DFT results

Cu2 Se1 (Cmcm), As_Se, 6.25% As; r2SCAN; density of electronic states g(E) within roughly 0.4 eV on either side of the Fermi level 0.089 states/eV per atom
Nb1 Pd1 S6 Ta1 (Cm), Sᵢ⁰, 27-atom cell; LDA; density of electronic states g(E) within roughly 0.4 eV on either side of the Fermi level 0.204 states/eV per atom
MoAlB MAB phase (Cmcm); LDA; density of electronic states g(E) within roughly 0.4 eV on either side of the Fermi level 0.233 states/eV per atom
S2 Se2 Ta1 W1 (P3m1), Ta_W⁰, 24-atom cell; r2SCAN+D3(BJ) (remark: doubtful); density of electronic states g(E) within roughly 0.4 eV on either side of the Fermi level 0.441 states/eV per atom
ordered Zr₀.₅Ti₀.₅Si₂ (Amm2); PBEsol; density of electronic states g(E) within roughly 0.4 eV on either side of the Fermi level 0.284 states/eV per atom
Th2AlH4 (I4/mcm), neutral Al vacancy, 42-atom cell; r2SCAN; density of electronic states g(E) within roughly 0.4 eV on either side of the Fermi level 0.322 states/eV per atom
TaWMoN3 (P3m1), Cl substituting for N (next to 3 Mo and 3 Ta), 1 in 12; PBE; density of electronic states g(E) within roughly 0.4 eV on either side of the Fermi level 0.348 states/eV per atom
Hf1 N5 Ti2 Zr2 (I4/mmm); optB88-vdW; density of electronic states g(E) within roughly 0.4 eV on either side of the Fermi level 0.410 states/eV per atom
Au1 In1 Se2 (R3m); revTPSS; density of electronic states g(E) within roughly 0.4 eV on either side of the Fermi level 0.197 states/eV per atom
Heusler TiRu₂Al; rev-vdW-DF2 (remark: doubtful); density of electronic states g(E) within roughly 0.4 eV on either side of the Fermi level 0.734 states/eV per atom
MnP-type PdGe (Pnma), Si_Ge, 25% Si; MS2; density of electronic states g(E) within roughly 0.4 eV on either side of the Fermi level 0.279 states/eV per atom
Pt2 S1 Se1 Te2 (P3m1); PBE+D3(BJ) (remark: doubtful); density of electronic states g(E) within roughly 0.4 eV on either side of the Fermi level 0.373 states/eV per atom